DFT results

LDA gives Mo₃Zn₂N (molybdenum zinc nitride) (P4₁32) (remark: doubtful: it includes the strain energy of another functional's geometry) a formation energy of -0.3 eV per atom.
PBEsol predicts that the (010) surface of Rb4Au2O (C2/m) (6.5 Å film) has a surface energy of 0.2 J/m².